Simulation summary

DFT-r2SCAN gives Rh<sub>3</sub>HfSc<sub>2</sub> in Cmmm, No. 65 a N(E<sub>F</sub>) with SOC of 0.70 per eV per atom and an E<sub>coh</sub> with spin-orbit coupling of 5.99 eV atom⁻¹.